ZrO2(001) (monoclinic, hydroxylated, bridging OH at 7.5 nm⁻²), surface Zr atom (bonded to 6 O, and to Cl of the adsorbate; 1.1 Å below the adsorbate-free surface's top heavy atom) beside the adsorbed product of the step O-H* + AlCl3 → O-AlCl2* + HCl, θ = 0.93 nm⁻²
functional: PBEsol ΔSCF on r2SCAN+rVV10 geometries
remark: its lab check passed, but had no case like this; the product may have lower forms; less sure for a transition metal in a compound
Zr 3d5/2 core-level shift with respect to the substrate line: 0.00 eV